| Crystal | Method | Remark | E_elec(products) − E_elec(reactants) [eV] | Thermodynamic driving force as ΔG of reaction at 200 °C, each gas at 1 bar [eV] | Thermodynamic driving force as ΔG of reaction at 300 °C, each gas at 1 bar [eV] | Thermodynamic driving force as ΔG of reaction at 400 °C, each gas at 1 bar [eV] |
|---|---|---|---|---|---|---|
| reaction MoO2Br2(g) + 4 BH3(g) → Mo(s) + 2 BH2Br(g) + 2 BH2OH(g) + H2(g) | RPBE//rev-vdW-DF2 | this method missed its lab check, putting depositions too far uphill | -3.33 | -3.09 | -3.08 | -3.07 |